First-principles data

* low-density a-InGaZnO4 (ρ = 5.24 g/cm³), O atom (neighbours Ga at 1.84 Å (which has 4 O), Ga at 1.96 Å (5 O), In at 2.11 Å (5 O); 2.43 Å from the defect) at an O vacancy (charge +2; the missing O was bonded to 1 In, 1 Ga and 1 Zn; nearest metals In at 2.5 Å, Zn at 2.7 Å, Ga at 2.8 Å, Zn at 3.0 Å and In at 3.1 Å), 1 eV broadening, energies calibrated against the measured ZnO peak: r2SCAN with a full core hole (remark: such values missed their lab check; a learned potential made the glass) E_onset (O K-edge, σ = 0.25 Mb) 532.21 eV, intensity-weighted mean energy of the O K-edge absorption (528–548 eV) 538.63 eV, X-ray absorption peak energy Ep (O K edge, 1st of 4 peaks) 534.9 eV, absorption peak position E_peak at the O K edge (peak 2 of 4) 538.8 eV, E_peak (O K-edge absorption, peak 3 of 4) 542.4 eV, energy position of peak 4 of 4 in the O K-edge X-ray absorption near-edge structure 545.5 eV